Nb5Se4 (space group I4/m) by SCAN+rVV10 -> D(E) averaged from about 0.4 eV below to about 0.4 eV above E<sub>F</sub> 0.505 states/eV per atom
Al4 Ba2 Ga1 Si3 (space group P-4m2), neutral missing Ba atom (V<sub>Ba</sub>), cell size N<sub>atoms</sub> = 30 by hybrid DFT (HSE06) -> D(E) averaged from about 0.4 eV below to about 0.4 eV above E<sub>F</sub> 0.241 states/eV per atom
Na2FeBr4 (space group Cmmm) by DFT (PBEsol) -> D(E) averaged from about 0.4 eV below to about 0.4 eV above E<sub>F</sub> 0.468 states/eV per atom, spin polarization P close to the Fermi level -99.98 %, maximum site-projected spin moment 3.516 μ_B
C8 Si5 W3 (space group Cm), neutral missing W atom (V<sub>W</sub>) (site 3 of 3), cell size N<sub>atoms</sub> = 32 by optB86b-vdW -> D(E) averaged from about 0.4 eV below to about 0.4 eV above E<sub>F</sub> 0.182 states/eV per atom
Co4 Nb1 Rh1 (space group F-43m) by DFT (r2SCAN) -> D(E) averaged from about 0.4 eV below to about 0.4 eV above E<sub>F</sub> 1.004 states/eV per atom, spin polarization P close to the Fermi level -59.64 %, maximum site-projected spin moment 1.902 μ_B
Al2 Cu1 Sr1 (space group R-3m) by DFT (PBEsol) -> D(E) averaged from about 0.4 eV below to about 0.4 eV above E<sub>F</sub> 0.585 states/eV per atom
YbPdTl (space group P31m) by DFT (r2SCAN) (remark: doubtful: the average over energy may be far from the value at the Fermi level itself, and can even change the other way) -> D(E) averaged from about 0.4 eV below to about 0.4 eV above E<sub>F</sub> 3.745 states/eV per atom
S1 Se5 Sn2 Ta1 (space group P3m1), neutral S on the Se site (S<sub>Se</sub>) (site 5 of 5), cell size N<sub>atoms</sub> = 36 by HISS -> D(E) averaged from about 0.4 eV below to about 0.4 eV above E<sub>F</sub> 0.195 states/eV per atom
C2 Te1 Y4 (space group P2<sub>1</sub>/m), Se at the Te position (Se<sub>Te</sub>), 1 out of 4 by DFT (r2SCAN) -> D(E) averaged from about 0.4 eV below to about 0.4 eV above E<sub>F</sub> 0.475 states/eV per atom
L12 Ni<sub>3</sub>Ge (space group Pm-3m), Au at the Ni position (Au<sub>Ni</sub>), doped with 16.7% gold by hybrid DFT (HSE06) -> D(E) averaged from about 0.4 eV below to about 0.4 eV above E<sub>F</sub> 0.343 states/eV per atom
B1 Ca2 Ir1 (space group R3m), C at the B position (C<sub>B</sub>), 1 out of 13 by DFT (r2SCAN) -> D(E) averaged from about 0.4 eV below to about 0.4 eV above E<sub>F</sub> 0.568 states/eV per atom
B4 Co1 Fe7 (space group Amm2) by hybrid DFT (HSE06) -> D(E) averaged from about 0.4 eV below to about 0.4 eV above E<sub>F</sub> 0.309 states/eV per atom, spin polarization P close to the Fermi level -20.38 %, maximum site-projected spin moment 3.105 μ_B
Mg2NiAg (space group Fm-3m) by DFT (PBEsol) -> D(E) averaged from about 0.4 eV below to about 0.4 eV above E<sub>F</sub> 0.421 states/eV per atom
CrTi3C2N2 (space group P4mm), neutral N vacancy (next to 4 Cr and 2 Ti), 32-atom cell by hybrid DFT (HSE06) -> D(E) averaged from about 0.4 eV below to about 0.4 eV above E<sub>F</sub> 0.146 states/eV per atom, net spin magnetization integrated over the cell 0.000 μ_B, maximum site-projected spin moment 2.699 μ_B
Cu2HgGeS2Te2 (space group Fmm2), Zn substituting for Cu, 1 in 8 by DFT (LDA) -> D(E) averaged from about 0.4 eV below to about 0.4 eV above E<sub>F</sub> 0.159 states/eV per atom
Zr4C3P (space group P63/mmc), Sc substituting for Zr (6-fold site), 1 in 24 by DFT (PBEsol) -> D(E) averaged from about 0.4 eV below to about 0.4 eV above E<sub>F</sub> 0.237 states/eV per atom
CaRh2Si2 (space group I4/mmm), Ga substituting for Si, 1 in 10 by optB88-vdW -> D(E) averaged from about 0.4 eV below to about 0.4 eV above E<sub>F</sub> 0.347 states/eV per atom
Nb2 S5 Se3 W2 (space group Cm) by DFT (r2SCAN) -> D(E) averaged from about 0.4 eV below to about 0.4 eV above E<sub>F</sub> 0.362 states/eV per atom
Au1 Pt6 Sn1 (space group P4/mmm), neutral B at an interstitial site (B<sub>i</sub>), cell size N<sub>atoms</sub> = 32 by hybrid DFT (HSE06) -> D(E) averaged from about 0.4 eV below to about 0.4 eV above E<sub>F</sub> 0.635 states/eV per atom
Ni4 Pd4 Pt1 (space group I4/mmm) by hybrid DFT (HSE06) (remark: doubtful: the run may have ended in a false, metastable or unconverged electronic or spin state) -> D(E) averaged from about 0.4 eV below to about 0.4 eV above E<sub>F</sub> 0.433 states/eV per atom, spin polarization P close to the Fermi level -55.18 %, maximum site-projected spin moment 1.197 μ_B
Al2 Ga3 N4 P1 (space group Cm), Ge at the Ga position (Ge<sub>Ga</sub>) (next to 4 N), 1 out of 9 by DFT (PBEsol) -> D(E) averaged from about 0.4 eV below to about 0.4 eV above E<sub>F</sub> 0.144 states/eV per atom
Al9 Ba1 Pd2 (space group P6/mmm), neutral missing Pd atom (V<sub>Pd</sub>), cell size N<sub>atoms</sub> = 24 by vdW-DF3-opt1 -> D(E) averaged from about 0.4 eV below to about 0.4 eV above E<sub>F</sub> 0.339 states/eV per atom
Al5 S8 Zn1 (space group F-43m), P at the S position (P<sub>S</sub>) (next to 3 Al and 1 Zn), 1 out of 32 by hybrid DFT (HSE06) -> D(E) averaged from about 0.4 eV below to about 0.4 eV above E<sub>F</sub> 0.135 states/eV per atom
Co3 Mo1 Si5 (space group I-4m2), neutral Si on the Co site (Si<sub>Co</sub>) (next to 8 Si), cell size N<sub>atoms</sub> = 36 by DFT (PBEsol) -> D(E) averaged from about 0.4 eV below to about 0.4 eV above E<sub>F</sub> 0.349 states/eV per atom